Computed values

| Formula | Case | Method | Remark | Energy relative to the antipolar Pbca film [meV per formula unit] |
|---|---|---|---|---|
| tetragonal polymorph of ZrO2 (P42/nmc) with silicon replacing 6.25% of the host cations | clamped to the polar phase's (111) plane at -3% biaxial strain, in its own lowest orientation, one quasi-random Zr30Si2O64 cell | r2SCAN+rVV10 | this method missed its lab check; the tetragonal cell is distorted, and is tetragonal only on average | -94.5 |
| tetragonal polymorph of Hf0.5Zr0.5O2 (P42/nmc) with germanium replacing 6.25% of the host cations | clamped to the polar phase's (111) plane at -3% biaxial strain, in its own lowest orientation, one quasi-random Hf15Zr15Ge2O64 cell | HSE06 on r2SCAN+rVV10 geometries | the same calculation in r2SCAN+rVV10 missed its lab check; the tetragonal cell is distorted, and is tetragonal only on average | -55.2 |
| t-ZrO2:Al (P42/nmc) with 6.25% Al on the cation sublattice and 1.56% charge-compensating V_O on the O sublattice | clamped to the polar phase's (111) plane at -2% biaxial strain, in its own lowest orientation, one quasi-random Zr30Al2O63 cell | r2SCAN+rVV10 | this method missed its lab check | -23.4 |